DFT-PBEsol predicts that a neutral Co-on-Si antisite in fluorite-type CoSi2 (Fm-3m) (24-atom cell) has a mean outward shift of the defect site's first shell of neighbours of -0.015 Å and a largest shift of a host atom of 0.015 Å.